According to a fit to the RPA's screening (on r²SCAN's bands), Al6Ge5 (R-3c, No. 167) has an inverse screening length of 1.20 Å⁻¹. According to an independent-particle absorption spectrum (r²SCAN, shifted to HSE06's gap), Y3In2Ga3O12 garnet has a long-wavelength birefringence in the independent-particle approximation of 0.000, a variation of the optical absorption onset with polarisation of 0.00 eV, a long-wavelength refractive index (IPA) of 1.90, a high-frequency dielectric constant ε∞ in the independent-particle approximation of 3.61, an absorption coefficient at 589 nm of 0.00 per μm and a birefringence at 589 nm (if below the direct band gap) of 0.000. At the r²SCAN+rVV10 level, the (001) surface of Sr3AlSb3 (Cmce) shows an ionisation energy of 3.72 eV. According to HSE06 hybrid DFT, Cu2CoSiO5 (C2/m) (remark: with a line 88% as strong at 890 cm⁻¹) has a strongest IR-active phonon frequency from the HSE06 hybrid functional of 934 cm^-1.